First-principles data

* CsK₃Ag₄O₄ [Imm2, #44]: PBEsol average distance from K to its 4 nearest neighbors 2.767 Å